Q: What does GGA-PBE give for Ca₄Bi₂Sb (space group No. 140)?
A: The net spin moment is 0.00 Bohr magnetons per atom.